Simulation summary

r2SCAN+rVV10 run on wurtzite-phase Al₀.₇₅Sc₀.₂₅N in which arsenic occupies 2.08% of the anion positions, fully relaxed, single Al₃₆Sc₁₂N₄₇As SQS finished: mean Born effective charge of As (perpendicular to c) = -1.61 e, mean Born effective charge of As (along c) = -2.64 e